With linear response in PBEsol, we obtain for Ru2LuGe2 (I4/mmm, tetragonal) an EPC constant λ of 0.34.
Calculations on SrRaSb (I4/mmm, tetragonal) with linear response in PBEsol yield an EPC constant λ of 0.23.
With linear response in r2SCAN, we obtain for Y4GaAlSi6 (P-6m2) an EPC constant λ of 0.87.
With linear response in PBEsol, we obtain for RhTi3H4 (P4/mmm, tetragonal) an EPC constant λ of 0.42.
With linear response in r2SCAN, we obtain for Ir2LuSi2 (P4/nmm, tetragonal) an EPC constant λ of 0.69.
With linear response in PBEsol, we obtain for ThBiTe (P4/nmm, tetragonal) an EPC constant λ of 0.26.
With linear response in PBEsol, we obtain for BiPbHgTa (P4/nmm, tetragonal) an EPC constant λ of 0.99.
With linear response in PBEsol, we obtain for In2Hg2K (I4/mmm, tetragonal) an EPC constant λ of 0.77.
With linear response in PBEsol, we obtain for Pt3LaSi (P4mm, tetragonal) an EPC constant λ of 0.51.
Calculations on A15 AlMo3 (Pm-3n, cubic) with linear response in PBEsol yield an EPC constant λ of 0.29.
With linear response in PBEsol, we obtain for Li2IrIn (F-43m) an EPC constant λ of 0.25.
With linear response in PBEsol, we obtain for GaMg (Cmcm, orthorhombic) an EPC constant λ of 0.42.
Calculations on PdSrH3 (Pm-3m, cubic) with linear response in PBEsol yield an EPC constant λ of 0.28.
With linear response in PBEsol, we obtain for CaC (C2/m, monoclinic) an EPC constant λ of 0.35.
Calculations on CoThBN (P4/nmm, tetragonal) with linear response in PBEsol yield an EPC constant λ of 0.32.
Calculations on InRuLu2 (P4/mmm, tetragonal) with linear response in PBEsol yield an EPC constant λ of 0.23.
With linear response in PBEsol, we obtain for SnRh3 (Pm-3m, cubic) an EPC constant λ of 0.55.
Calculations on Al4Ca4Si4H3 (P3m1, trigonal) with linear response in PBEsol yield an EPC constant λ of 0.48.
Calculations on BiPbTl (P-6m2, hexagonal) with linear response in PBEsol yield an EPC constant λ of 1.17.
With linear response in PBEsol, we obtain for La3Ge (Cmcm, orthorhombic) an EPC constant λ of 1.14.
With linear response in PBEsol, we obtain for Al2AgY (R-3m, rhombohedral) an EPC constant λ of 0.42.
Calculations on CuAs (P63/mmc, hexagonal) with linear response in PBEsol yield an EPC constant λ of 0.72.
Calculations on Ti2NH (R-3m, rhombohedral) with linear response in PBEsol yield an EPC constant λ of 0.30.
Calculations on LuIn3 (Pm-3m) with linear response in PBEsol yield an EPC constant λ of 0.45.